Simulation summary

| compound | case | theory | remark | mean length of the stretching bonds [Å] |
|---|---|---|---|---|
| hydroxylated monoclinic HfO2(-111), with 2.3 terminal OH and 2.3 bridging OH per nm² | band of the O-H stretch of hydrogen-bonded OH bonded to two Hf (2 modes per cell) at the reacting site before the step O-H* + MoOCl4 → O-MoOCl3* + HCl, 1.3 nm² cell | rev-vdW-DF2 | other bonds also changed, which the equation doesn't show | 1.012 |